Simulation summary

CrAsSe3 (Pnma), at 600 K / r2SCAN+rVV10 / frequency at 50% cumulative lattice thermal conductivity for 100 nm grains 64 cm^-1 / frequency at 90% cumulative lattice thermal conductivity for 100 nm grains 126 cm^-1